Simulation summary

When AuK2AsS4 (P21/m) is calculated with r2SCAN+rVV10, the elastic constant (C46) is 1.0 GPa.
When Ga2ScAcO6 (R-3) is calculated with DFT (r2SCAN), the hole mass (in the ab plane) is 3.7 m_e and the hole mass (along c) is 1.6 m_e.
We ran r2SCAN shifted to the HSE06 gap on Al4CdAs4Se (R3m) and found that its refractive index at 589 nm (across c) is 3.03 and its refractive index at 589 nm (along c) is 3.10.
We ran DFT (r2SCAN) on Sr3Pd4Al2 (C2/m) and found that its interband ε2 (0.5 eV) is 76, its interband ε2 (0.75 eV) is 51, its interband ε2 (1 eV) is 31, its interband ε2 (1.25 eV) is 17, its interband ε2 (1.5 eV) is 11 and its interband ε2 (2 eV) is 6.8.
We ran DFT (r2SCAN) on Zn2RuCa2 (Immm) and found that its elastic constant (C44) is 19.1 GPa, its elastic constant (C55) is 1.1 GPa and its elastic constant (C66) is 53.2 GPa.
We ran DFT (r2SCAN) on HfY2O5 (Pnma) and found that its mean Bader charge (Y) is 2.26 e, its mean Bader charge (Hf) is 2.60 e and its mean Bader charge (O) is -1.42 e.
When PuNiLaO6 (P-31c) is calculated with r2SCAN+U, the mean Bader charge (La) is 2.29 e, the mean Bader charge (Ni) is 1.35 e, the mean Bader charge (Pu) is 2.75 e and the mean Bader charge (O) is -1.06 e.
When Mo4VNb5 (P4/mmm) is calculated with DFT (r2SCAN), the resistivity times mean free path along worst axis is 15.3 ×10⁻¹⁶ Ω m².
When Ga4AgTe7 (Pmn21) is calculated with r2SCAN+rVV10, the mean Bader basin volume (Ag) is 30.1 Å³, the mean Bader basin volume (Ga) is 18.2 Å³ and the mean Bader basin volume (Te) is 41.6 Å³.
We ran DFT (r2SCAN) on AlGa5Rh6 (Immm) and found that its shear modulus is 76.0 GPa, its Young's modulus is 204 GPa, its Poisson ratio is 0.34, its density is 10.2 g/cm³, its hydrostatic bulk modulus is 212 GPa and its universal anisotropy index is 0.26.
We ran DFT (r2SCAN) on Pd2Zr3Si4 (C2/m) and found that its elastic constant (C46) is -7.0 GPa.
We ran DFT (r2SCAN) on Zr3CoS6 (R-3) and found that its states at the Fermi level is 0.34 per eV per atom.
When GaY6As2Se3 (C2/m) is calculated with DFT (r2SCAN), the formation energy is -1.79 eV per atom.
We ran r2SCAN+rVV10 on BeCs2Br4 (Pnma) and found that its electron mass (along a) is 0.35 m_e, its electron mass (along b) is 0.36 m_e and its electron mass (along c) is 0.36 m_e.
We ran DFT (r2SCAN) on Nb4MoGe3 (I4/mcm) and found that its absorption of a small sphere in water (400 to 700 nm) is 12 μm²/μm³ and its absorption of a small sphere in water (700 to 1350 nm) is 3.9 μm²/μm³.
When PdSr2 (Pnma) is calculated with DFT (r2SCAN), the colour CIELAB (L*) is 76, the colour CIELAB (a*) is 3, the colour CIELAB (b*) is 13 and the colour CIELAB (C*) is 13.